DFT results

PET-OMat-S (machine-learned potential) run on Ti2FeN (P63/mmc) finished: elastic stiffness coefficient c44 = 36.70 GPa, νH = 0.303, vL (polycrystal) = 6.312 km/s, aggregate shear-wave velocity VS = 3.356 km/s, elastic Debye temperature θD = 490.1 K
r2SCAN run on Ag3Mg2F7 (I4/mmm), at 16 GPa finished: computed lowest direct band-gap energy E_dir = 2.481 eV
PBEsol run on Rb5RhTeO2 (P4/mmm), on the lattice of Rb5RhSeO2 finished: computed Eg = 0.87 eV
DD-RSH-CAM run on LaLuV2O8 (I-4m2), -2.4% biaxial strain in the (100) plane finished: computed Eg = 5.92 eV
r²SCAN+rVV10 run on BaSi4O9 (C2), on the lattice of PbSi4O9 finished: computed Eg = 5.36 eV
PET-OMat-S (machine-learned potential) run on Fe2Ni12GaGe (I4/mmm) finished: volume per atom = 11.2 Å³ per atom
EAM (force field) run on TaMoCo4 (P-3m1) finished: bulk modulus = 182 GPa
PBEsol run on GaAlAs2 (C2/m) finished: computed Eg = 0.18 eV
r2SCAN run on TaMnIr6 (P4/mmm), spins up-up-down finished: computed Eg = 0.00 eV
vdW-DF2 run on LaPt2Zn2 (I4/mmm) finished: volume per atom = 21.4 Å³ per atom
AM05 run on HfZrTi2As2 (Cmcm) (remark: doubtful: it includes the strain energy of another functional's geometry) finished: energy difference ΔE with respect to the I4mm ordered configuration = -0.586 meV atom⁻¹
PET-MAD-S 1.6 (machine-learned potential) run on Y4N2STe2 (C2/m), -1.6% uniaxial strain along [001] finished: volume per atom = 24.0 Å³ per atom